Compound & Symmetry & Functional & Result \\
\hline
Na3SrYSe4 & P-43m & PBE & V/N 32.9 Å³ per atom \\
Ta3Nb3C4 & P3m1 & PBEsol & DOS near EF (about ±0.4 eV) 0.345 states/eV per atom \\